m-hafnia, Co$_{Hf}$, charge +1, spin 1, about C1 symmetry, nucleus: Co with 6 O at 1.83 to 2.06 Å, part of the defect and with the most spin by r2SCAN on HSE06 geometries (remark: transition-metal guests' couplings missed their lab check; a lower, rearranged state exists; the ground state is unsure; the orbital term is left out, and may be large; in a test radical the isotropic part was over 25% off the all-electron value) => isotropic ⁵⁹Co hyperfine coupling a -67.9 MHz, axial ⁵⁹Co hyperfine coupling b (A∥ = a + 2b) 41.0 MHz